DFT results

formula, space group, case, functional, remark, specific surface energy [J m⁻²], experimental value
Cd2SeTe, P3m1, "(11-20) surface, 8.9 Å film", PBE, doubtful: it includes the strain energy of another functional's geometry, 0.16, -
GaIn4Sb5, I-4m2, "(100) surface, t_film = 4.6 Å", MACE-MPA-0 (machine-learned potential), -, 0.34, -
Co2Ni2Pd, I4mm, "(110) surface, t_film = 7.1 Å", EAM (force field), -, 1.82, -
hcp Rh, P63/mmc, "(0001) surface, 4.4 Å film", PBEsol, -, 2.35, -
hcp ruthenium, -, "(11-20) surface, t_film = 8.2 Å", EAM (force field), -, 3.16, -
delta′-dititanium nitride, I4_1/amd, "(001) surface, t_film = 8.9 Å", LDA, -, 2.36, -
HgTe (mercury telluride), I-4m2, "(100) surface, t_film = 14.7 Å", r2SCAN+rVV10, doubtful: it includes the strain energy of another functional's geometry, 0.25, -
TaNbP2, Imm2, "(100) surface, 9.9 Å film", PBEsol, -, 3.02, -
Mn3Zn2Al, P4/mmm, "(110) surface, 3.9 Å film", AM05, doubtful: it includes the strain energy of another functional's geometry, 2.26, -
AlBi2O6Ti, R-3, "(11-20) surface, t_film = 11.1 Å", LDA, doubtful: it includes the strain energy of another functional's geometry, 0.69, -
alpha-tungsten carbide, -, "(11-20) surface, t_film = 4.4 Å", PET-MAD-S 1.6 (machine-learned potential), -, 4.06, WC (P-6m2): mean surface energy = 2.8 J/m²
w-aluminum nitride, -, "(10-10) surface, t_film = 10.8 Å", PBEsol, -, 2.33, -
gamma-tellurium dioxide, -, "(010) surface, t_film = 5.1 Å", MACE-MPA-0 (machine-learned potential), -, 0.35, -
SSeZn2, R3m, "(11-20) surface, t_film = 5.8 Å", MACE-MPA-0 (machine-learned potential), -, 0.38, -
AlInNSb, R3m, "(11-20) surface, t_film = 5.9 Å", PBE, -, 0.41, -
GaPRu2, P2_1, "(100) surface, t_film = 9.5 Å", r2SCAN, doubtful: it includes the strain energy of another functional's geometry, 2.12, -
wurtzite InN, P63mc, "(10-10) surface, 15.3 Å film", MACE-MPA-0+D3(BJ) (machine-learned potential), -, 1.57, -
CdMg2O4Zn, Amm2, "(010) surface, t_film = 16.0 Å", r2SCAN, -, 1.03, -
dhcp K, P63/mmc, "(10-10) surface, 8.2 Å film", PET-OMAD-S (machine-learned potential), -, 0.07, "K (bcc, Im-3m): mean surface energy = 0.149 J/m²"
Pt2GeSi, Pmn21, "(100) surface, 7.3 Å film", PBE, doubtful: it includes the strain energy of another functional's geometry, 1.34, -
C3CaCd2N6, C2/m, "(010) surface, t_film = 5.3 Å", LDA, doubtful: it includes the strain energy of another functional's geometry, 0.71, -
CaPtGa, Pnma, "(010) surface, 6.6 Å film", r2SCAN+SOC, doubtful: it includes the strain energy of another functional's geometry, 1.08, -
C2NbSi, R3m, "(11-20) surface, t_film = 6.4 Å", r2SCAN, -, 1.80, -
AlGa2In2Sb5, R3m, "(11-20) surface, t_film = 6.8 Å", PET-MAD-S 1.6 (machine-learned potential), -, 0.54, -